When the Cl_O–Nb_Zr center in baddeleyite (ZrO2) (charge +1, spin 1/2, on the O site with 3 Zr at a mean 2.09 Å, about C1 symmetry, nucleus: Zr with 7 O at 2.04 to 2.26 Å, 3.35 Å from the atom with the most spin) is calculated with DD-PBE0 on HSE06 geometries (remark: hardly checked against measurements for such a metal; the isotropic part is numerically unsure by about 3 MHz; the isotropic part lacks core polarization), the ⁹¹Zr Fermi contact term A_iso is -12.0 MHz.

When Se_O in bixbyite In2O3 (Ia-3, no. 206) (N↑ − N↓ equivalent to 1 μB at q = +1 and 0 μB at q = 0) is calculated with r2SCAN meta-GGA (remark: one charge is never the lowest (negative U); such values missed their lab check), the ΔE_rel at q = +1, initial geometry q = 0 is 0.69 eV, the Huang–Rhys factor in charge state +1, starting from the geometry of charge state 0 is 28, the ħω_eff, charge state q = +1, along the +1/0 configuration coordinate is 19 meV, the ΔE_rel at q = 0, initial geometry q = +1 is 1.02 eV, the Huang–Rhys factor in charge state 0, starting from the geometry of charge state +1 is 38 and the ħω_eff, charge state q = 0, along the +1/0 configuration coordinate is 23 meV.

We ran r2SCAN on r2SCAN+rVV10 geometries on reacted SiH(NMe2)3 (split into C6H18N3Si (on Ta) and H (on Ta)) on bare (110)-oriented tantalum surface (surface concentration Γ = 0.81 nm⁻²) (remark: other products may be lower) and found that its work function Φ of the adsorbate/substrate system is 3.50 eV.

We ran ωB97X-D3(BJ) on the vapor-phase abstraction reaction of SiH3N(CH3)2 with fluorine atoms producing SiH2N(CH3)2 and HF and found that its F-H distance (new bond, second product) is 0.93 Å, its MBO(F–H) for the new bond in the second product is 0.97 and its Hirshfeld charge of the fluorine atom in the second product is -0.22 e.

We ran r2SCAN with a full core hole on an O atom (neighbours Ga at 1.84 Å (which has 4 O), Ga at 1.94 Å (6 O), Ga at 2.02 Å (6 O), Ga at 2.22 Å (5 O)) in non-crystalline Ga2O3 (defect-free quenched configuration #8, spectral broadening 1 eV, measured ZnO peak used as the energy calibration standard) (remark: not checked against measurements; a learned potential made the glass) and found that its O K-edge absorption intensity at the top of peak 1 of 3 (as a cross section) is 1.48 Mb, its maximum cross-section σ_max of O K-edge absorption peak 2 of 3 is 0.72 Mb and its O K-edge absorption cross section at the 3rd of 3 peaks is 0.83 Mb.

We ran RPBE//rev-vdW-DF2 on the reaction RuF5* + Si* → RuF4* + SiF* on Ru/Si-terminated CsCl-type RuSi(110) precovered with 14.4 Si per nm² (cell cross-section 0.97 nm^2) (remark: an adsorbed state may be short-lived; it may split as it lands; the surface itself rearranges; the barrier may be far too high, as the path may not begin at the reactant's lowest pose; the path may rise further; only an estimate, as no saddle converged) and found that its barrier height from the separately adsorbed reactants is 1.45 eV.

We ran r2SCAN meta-GGA on V_O + Cl near the interface of a-La2O3 on a-SiO2 (1.8 angstroms inside the La2O3 (amorphous) from interface 1) (remark: one site in one model; the defect moves or rebonds away from this site; a lower structure may be missing; includes a wider rearrangement of the stack; not checked against measurements) and found that its energy required to remove the Cl atom to a free atom, with the Fermi level at the VBM of amorphous La2O3 is 2.00 eV and its binding energy Eb referenced to an isolated Cl atom, positive for a bound state, for the Fermi level at the middle of the amorphous La2O3 band gap is 3.86 eV.

We ran r2SCAN meta-GGA on interstitial N (N_i) diffusion in theta-Al2O3 (C2/m, no. 12) (path: the lowest for long-range travel along one line, charge -3) (remark: a rival form or path lies close; it may have changed its form; not checked against measurements) and found that its activation energy for migration under -2% biaxial strain in the (001) plane is 1.409 eV.

When Au diffusing by the vacancy mechanism in hexagonal VN (P-6m2, no. 187) (replacing vanadium, with a vanadium-site vacancy as its partner) is calculated with PBEsol on r2SCAN geometries (remark: not checked against measurements; a structure wasn't relaxed in its final electronic state), the solute–vacancy binding energy (positive = attractive) is 0.80 eV.

We ran r2SCAN+rVV10 on the reaction SiCl2(g) + CH3* → CH2(SiHCl2)* (insertion in a surface bond) at a surface Si atom on otherwise H-covered 4H-SiC(11-20) (a neighbouring C bears H, 1.07 nm² cell) (remark: its k-points omit Γ, so the gap may be too wide) and found that its ε_HOMO of the starting slab relative to the vacuum level is -5.49 eV and its lowest unoccupied energy level of the starting slab with respect to vacuum is -1.54 eV.

We ran B2GP-PLYP-D3(BJ)//ωB97X-D3(BJ) on the gas-phase dissociative electron attachment e⁻ + MgPhCl → MgPh⁻ + Cl (remark: not checked against measurements) and found that its 0 K thermochemical limit for the reaction is 3.69 eV.

We ran optB88-vdW//rev-vdW-DF2 on the reaction Si3H8* → SiH3SiH2SiH2* + H* on Ni/Si-terminated NiSi(111) precovered with 1.7 CH2CHCH2 per nm² (1.16 nm² cell) (remark: the same calculation in rev-vdW-DF2 missed its lab check on clean surfaces' barriers; the saddle has no imaginary mode on a rigid slab; any barrier to entering the layer is left out; the saddle is mainly another motion than the bond's breaking) and found that its energy of the activated complex relative to the reactant in the gas phase is -0.60 eV.

We ran PBEsol on HSE06 geometries on Mg on Si's site next to interstitial Li in alpha-quartz SiO2 (P3221) (charge +1, spin 1, about C2 symmetry, nucleus: Si with 4 O at 1.60 to 1.64 Å, 3.3 Å from the atom with the most spin, mean of 2 alike) (remark: the ground state is unsure; the isotropic part lacks core polarization) and found that its ²⁹Si Fermi contact term is 0.69 MHz and its anisotropic ²⁹Si hyperfine constant b (A∥ = a + 2b) is -0.21 MHz.

We ran transition-state theory on r2SCAN+rVV10 on one NH3 molecule in glassy GeS2 (at one cell's bottleneck, in a ring of 11 Ge and 11 S atoms, centred 2.4 Å from the nearest atom of the undisturbed glass, closest contact H to S 2.24 Å) (remark: not checked against measurements; a learned potential made the glass; the barrier is only a lower bound for its path; a lower path may be missing; uncertain by an order of magnitude or more; a real film may be far more permeable) and found that its common logarithm of that cell's permeation coefficient in mol/(m s Pa) for a dilute gas at 200 °C is -19.4 and its common logarithm of that cell's permeation coefficient in mol/(m s Pa) for a dilute gas at 400 °C is -17.8.

We ran ωB97M-V/SMD//B3LYP-D4 on the transition state in the aqueous oxidation of the Si-H bond of SiH2(GeH3)-H (a cluster model of SiGe) by H2SO5 (3 further explicit waters, etchant at 1 mol/L, its parts already together, one-step oxidation; at this point: Si-O forms, H-O forms, Si-H breaks, O-O breaks and 2 H transfers) (remark: probably too high, as this functional overestimates saddles with a long O-O bond) and found that its WBI(Si–H_leaving) is 0.62, its IAO net charge q(Si) of the central atom is 0.48 e, its IAO charge on the leaving H is -0.01 e and its Wiberg bond index of the forming Si–O bond is 0.11.

We ran r2SCAN meta-GGA on Cd diffusing by the vacancy mechanism in trigonal Ni2Al3 (P-3m1, no. 164) (starting from Cd_Ni + V_Ni, lowest-energy pair with Cd moved to the Al site) (remark: not checked against measurements; the host rearranges differently round the pair and the lone vacancy) and found that its solute–vacancy binding energy (positive = attractive) is 0.31 eV.